Simulation summary

InGaZnO4, recoiling O atom, layered, Ga/Zn-ordered structure, axes b < a < c, bonded to 1 Ga and 3 In, 182-atom cell at 0 K, kicked about 3° off [001], 56° from pointing at a bonded neighbour, on a line that passes 1.7 Å from the O atom 4.5 Å ahead / r2SCAN molecular dynamics (remark: this method missed its lab check in oxides; may be off, as a trajectory didn't conserve energy well) / threshold displacement energy (for any lasting damage): 15.0 eV / threshold displacement energy (for a Frenkel pair, not necessarily of the struck atom): 15.0 eV
ordered In₀.₅Ga₀.₅As, recoiling As atom, CuAu-ordered zinc blende structure, bonded to 2 Ga and 2 In, 144-atom cell at 0 K, kicked along [-1 0.25 0.08], 41° from pointing at a bonded neighbour, on a line that passes 1.6 Å from the Ga atom 1.9 Å ahead / r2SCAN molecular dynamics (remark: not checked against measurements) / threshold displacement energy (for any lasting damage): 16.4 eV / threshold displacement energy (for a Frenkel pair, not necessarily of the struck atom): 16.4 eV
ordered Si₀.₅Ge₀.₅ (F4̄3m), recoiling Si atom, bonded to 4 Ge, 144-atom cell at 0 K, kicked along [-1 0.15 0.55], 46° from pointing at a bonded neighbour, on a line that passes 1.1 Å from the Ge atom 4.5 Å ahead / r2SCAN molecular dynamics (remark: not checked against measurements; may depend on the cell's size, as an interstitial ended nearer an image of its vacancy; the damage lies in a narrow window, as a stronger kick left none) / threshold displacement energy (for any lasting damage): 28.4 eV / threshold displacement energy (for a Frenkel pair, not necessarily of the struck atom): 59.0 eV